transition-state theory on PBEsol with r2SCAN+rVV10's prefactor gives a single Pd adatom at a B step (with a triangular microfacet) of Cu(111) (remark: the same calculation in r2SCAN+rVV10 missed its lab check on barriers) a periphery-diffusion hopping rate per path along the foot of the step at 25 °C of 220000 s⁻¹, a periphery-diffusion hopping rate per path along the foot of the step at 100 °C of 5.4e+06 s⁻¹, a periphery-diffusion hopping rate per path along the foot of the step at 250 °C of 2.1e+08 s⁻¹ and a periphery-diffusion hopping rate per path along the foot of the step at 400 °C of 1.6e+09 s⁻¹.